crystal & case & method & remark & transition-state energy relative to the separated reactants [eV] & ΔE‡ (from the adsorbed state) [eV] \\
\hline
amorphous SiO₂ with 4.1×10¹⁴ OH/cm² & reaction O-[C4H12NSi]* + Ru(EtCp)(dmpd) → O-Ru(EtCp)* + [C4H12NSi]dmpd (Ru(EtCp)(dmpd) = (2,4-dimethylpentadienyl)(ethylcyclopentadienyl)ruthenium) at a full inhibitor layer of bis(dimethylamino)dimethylsilane (bound by SiMe2(NMe2)2 + H* → SiC4H12N* + C2H7N; 2.1 per nm²), less one molecule per cell,, simulation cell cross-section 1.45 nm² & r²SCAN+rVV10 & not checked against measurements; from a constrained structure, not a true saddle; one patch of a glass that a learned potential made; the reference layer relaxed to a lower form; the slab has a lower form & 2.86 & 3.73 \\